Computed values

formula; system; functional; remark; summed IR stretch intensity (before the step, E ⊥ surface) [km/mol]
α-cristobalite SiO2(101) with a single-silanol density of 4.9 nm⁻²; those unreacted O-H bonds that were held in place (5 per cell) around the step O-H* + BCl3 → O-BCl2* + HCl, in-plane cell area of 1.6 nm²; finite-field PBEsol; "not checked against measurements; each bond is taken as a local mode"; 35
H:Si(001)-2×1; those unreacted Si-H bonds that were held in place (14 per cell) around the step BH3(g) + H* → BH2* + H2(g) (at a surface Si atom), in-plane cell area of 2.4 nm²; finite-field PBEsol; "not checked against measurements; other bonds also changed, which the equation doesn't show; each bond is taken as a local mode"; 188